Calculations on gaseous P(NHMe)3 (name: tris(methylamino)phosphine) with ωB97X-D3(BJ) yield a smallest phosphorus–nitrogen internuclear separation (central atom to ligand) of 1.692 Å, a longest P(center)–N(ligand) distance of 1.726 Å, a smallest N–P–N bond angle of 94 deg and a maximum N-P-N angle of 109 deg.